Formula  Space group  System  Method  Result
V5Pd  #12  -  rVV10  average DOS within approximately ±0.2 eV of the Fermi level 0.959 states/eV per atom
InGa2Sb3(110)  #20  film 12.0 angstroms in thickness  DFT (PBEsol)  surface energy per unit area 0.48 J/m²
AuCrTe2  R-3m  (11-20) surface, 5.9 Å film  HSE06 hybrid DFT  calculated band gap 0.00 eV
RbCl2F  #8  -  DFT (PBEsol)  minimum optical phonon frequency ω_min at the Γ point (imaginary modes negative) 57.74 cm-1